PBEsol gives SnInZr in Cmcm a DOS within ~0.2 eV of EF of 0.502 states/eV per atom, a VRH shear modulus G of 55.74 GPa, a VRH Young's modulus of 139.6 GPa, a νH of 0.252, a speed of sound (longitudinal, polycrystalline) of 4.545 km s⁻¹ and a transverse sound velocity vt of the polycrystalline aggregate of 2.616 km s⁻¹.

PET-MAD-S 1.6+D3(BJ) (machine-learned potential) gives SnGa2ZnN4 in I-42m a bulk modulus of 171 GPa.

HSE06 gives Be2HgZnTe4 in P3m1 a computed Eg of 1.53 eV.

sX-LDA predicts that CaBa4Te5 in R-3m (in the Ba4SrTe5 lattice) has a computed Eg of 1.93 eV.